{"compound": "Co3 Si7", "space_group": "Im-3m, no. 229", "system": "point defect Ga_Si (4-fold site), substituted fraction x = 1/28", "method": "vdW-DF-C09", "remark": "doubtful: it includes the strain energy of another functional's geometry", "ΔE_sub [eV]": -0.1}
{"compound": "ZnSiO3", "space_group": "Ibam", "system": "Ni substituting for Si, 1 in 8", "method": "AM05", "remark": "doubtful: it includes the strain energy of another functional's geometry", "ΔE_sub [eV]": 8.4}
{"compound": "Ca3 Cu8 Ga3", "space_group": "P-1, no. 2", "system": "point defect Sc_Ca (15-fold site), substituted fraction x = 1/6", "method": "PBEsol", "ΔE_sub [eV]": -0.6}
{"compound": "Cd1 Hg1 Te2", "space_group": "P3m1, no. 156", "system": "point defect Cu_Cd (site 3 of 3), substituted fraction x = 1/9", "method": "HSE06", "remark": "doubtful: it includes the strain energy of another functional's geometry", "ΔE_sub [eV]": 1.4}
{"compound": "MgCd5Te6", "space_group": "P-4m2", "system": "As substituting for Te (site 1 of 3), 1 in 12", "method": "PBEsol+D3(BJ)", "remark": "doubtful: it includes the strain energy of another functional's geometry", "ΔE_sub [eV]": 1.5}
{"compound": "Ge1 Li2 S4 Sn1", "space_group": "Cm, no. 8", "system": "point defect Ga_Ge, substituted fraction x = 1/4", "method": "HSE06", "ΔE_sub [eV]": 0.1}
{"compound": "InGa3P2As2", "space_group": "P-4m2", "system": "Ge substituting for P, 1 in 8", "method": "PET-MAD-S 1.6 (machine-learned potential)", "ΔE_sub [eV]": 1.4}
{"compound": "A15 Ta3Au", "space_group": "Pm-3n, no. 223", "system": "vanadium-for-tantalum substitution, substituted fraction x = 1/24", "method": "r2SCAN+rVV10", "ΔE_sub [eV]": -0.1}